Li<sub>3</sub>BiO<sub>4</sub> [I-43m]; MGGAC; median optical excitation energy 8.531 eV
MoAu<sub>2</sub> [P6/mmm]; WC; density of states within about 0.2 eV of the Fermi energy 1.185 states/eV per atom; average Fermi velocity 2.769 10⁵ m/s; maximum local spin moment 0.046 μ_B; spin polarization P close to the Fermi level 10.64 %